Computed values

La4CaSe5 (#87), neutral carbon interstitial, supercell size: 30 atoms, reference: pure elements | GAM (remark: doubtful: it includes the strain energy of another functional's geometry) | defect formation enthalpy ΔH_f 2.57 eV
Na5HCl4 (R-3m), (11-20) surface, 3.9 Å film | DFT (r2SCAN) | CBM depth below vacuum 1.30 eV
ZrNi3Ge2 (P63/mmc), (10-10) surface, 10.3 Å film | DFT (LDA) | electronic DOS in a window of about ±0.2 eV centered on the Fermi energy 0.757 states/eV per atom
Zn3AgBa2Sb4 (#115) | DFT (r2SCAN) | C44 31.01 GPa | Poisson's ratio (Voigt–Reuss–Hill average) 0.324
Bi2AuPd3Sb6 (#148), substitutional phosphorus on the bismuth site, substitution level 1/8 | DFT (r2SCAN) | electronic DOS in a window of about ±0.4 eV centered on the Fermi energy 0.376 states/eV per atom
CaPd4Ge2 (P42/mnm), Li substituting for Pd, 1 in 16 | MS0 | electronic DOS in a window of about ±0.4 eV centered on the Fermi energy 0.438 states/eV per atom
Au4Al3 (I4/mmm), (110) surface, 12.2 Å film | DFT-PBEsol | surface energy γ 0.81 J/m^2
scheelite-type YAsO4 | DFT-PBEsol | direction-averaged optical dielectric constant 4.080 | static refractive index n(0) averaged over directions 2.020 | refractive index difference n_e − n_o -0.043
Ca8Sr4Ba (#12), (010) surface, 8.5 Å thin film | DFT (r2SCAN) | electronic DOS in a window of about ±0.2 eV centered on the Fermi energy 1.165 states/eV per atom
NiSc7Cl12 (#148) | SOGGA11 | highest spin moment of any atom 0.486 μ_B
SnFrAs (#186) | BEEF-vdW | calculated direct gap E_g,dir 0.507 eV
CoNi8 (I4/mmm) | DFT (r2SCAN) | unit-cell parameter a 7.373 Å | cell length c 3.491 Å